Calculated properties

Compound	Symmetry	Case	Theory	Remark	Result
FeSn0.5Zr1.5	No. 140	substitutionally disordered alloy	r²SCAN	The cell didn't keep the structure that is given, since it was strained by 8%, so its values are those of a distorted form	mixing energy -133.9 meV/atom; interaction parameter -1.071 eV per shared site; density 7.36 g/cm³; volume above Vegard's law 0.5 %
MgSi0.25Ge0.75N2	Pna21	random alloy	r²SCAN	-	mixing energy 5.3 meV/atom; interaction parameter 0.113 eV per shared site; density 4.13 g/cm³; volume above Vegard's law 0.0 %
Al0.875Mo0.125P	F-43m	random alloy	r²SCAN	-	mixing energy 68.5 meV/atom; interaction parameter 1.253 eV per shared site; density 2.69 g/cm³; volume above Vegard's law 0.4 %
Bi1.958La0.042S3	Pnma	random alloy	r2SCAN+rVV10	-	mixing energy 1.0 meV/atom; interaction parameter 0.123 eV per shared site; density 6.77 g/cm³; volume above Vegard's law 0.0 %
HgS0.738Te0.262	P3221	random alloy	r2SCAN+rVV10	-	mixing energy 21.7 meV/atom; interaction parameter 0.225 eV per shared site; density 8.24 g/cm³; volume above Vegard's law 1.6 %
TiS1.486Se0.514	No. 164	substitutionally disordered alloy	r2SCAN+rVV10	-	mixing energy 1.5 meV/atom; interaction parameter 0.012 eV per shared site; density 3.75 g/cm³; volume above Vegard's law 0.6 %
Pb0.875Ni0.125S	No. 225	substitutionally disordered alloy	r2SCAN+rVV10	-	mixing energy 68.5 meV/atom; interaction parameter 1.252 eV per shared site; net spin moment 0.00 μB/atom; density 7.21 g/cm³; volume above Vegard's law 4.2 %
Ba0.25Ca0.75Al4	No. 139	substitutionally disordered alloy	r²SCAN	-	mixing energy 4.7 meV/atom; interaction parameter 0.126 eV per shared site; density 2.64 g/cm³; volume above Vegard's law 0.0 %